Calculated properties

4H-SiC, doped with 10^17.4 cm⁻³ Al, grown at 1200 °C with anion share 0.8 by VASP (PBEsol with hybrid band edges) -> log10 of the p-type carrier density in 1/cm³ 15.50, compensating charge density (log10 of the value in cm⁻³) 12.12, supersaturation expressed as a chemical potential difference -0.584 eV